Computed values

[r2SCAN meta-GGA] AsMg2P3Si2 (C2), (201)-oriented surface: surface energy γ = 0.95 J m-2
[r2SCAN+rVV10] GeIn2PdTe5 (P31m): enthalpy of formation = -0.29 eV/atom